Calculations on C8H9NO9Zn in P-1 with r2SCAN+rVV10 yield a C45 of 0.3 GPa, a C46 of -0.2 GPa and a C56 of 0.4 GPa.